Simulation summary

Within PBEsol ΔSCF on r²SCAN+rVV10 geometries, a surface O atom (bonded to H and 2 Al, and to Ti of the adsorbate; donating an H bond to O; 1.4 Å below the adsorbate-free surface's top heavy atom) beside intact adsorbed TiF4 on amorphous Al$_{2}$O$_{3}$ with 7.2 OH groups/nm² (surface coverage 0.90 nm⁻²) (remark: its lab check passed, but had no case like this; one small patch, and a learned potential made the glass; the surface is metastable, as it has a lower form; partly dissociated, with a bond stretched by over 18%; a bond of the surface opens) is found to have a core-level O 1s binding energy (from the vacuum level of the adsorbate-free surface, calibrated to one measured line) of 537.17 eV and a core-level O 1s binding-energy shift (relative to the substrate's own line) of 1.13 eV.